Calculated properties

Within DFT (r2SCAN), LuRbO2 (R-3m) (at 600 K) is found to have a cubic forces at classical thermal displacements percent of harmonic of 25, a four phonon percent of heat carrying phonons scattering of 21 and a tunnelling percent of conductivity of 6.
Within DFT (r2SCAN), GaScAg2S4 (I-4) (at 300 K) is found to have a cubic forces at classical thermal displacements percent of harmonic of 23, a four phonon percent of heat carrying phonons scattering of 35 and a tunnelling percent of conductivity of 22.
NbRhBa2O6 (Fm-3m) (at 300 K) was studied in DFT (r2SCAN), where its cubic forces at classical thermal displacements percent of harmonic equals 14, its four phonon percent of heat carrying phonons scattering equals 4 and its tunnelling percent of conductivity equals 3.
VBSe3 (R-3) (at 300 K) was studied in r2SCAN+rVV10, where its cubic forces at classical thermal displacements percent of harmonic equals 19, its four phonon percent of heat carrying phonons scattering equals 4 and its tunnelling percent of conductivity equals 2.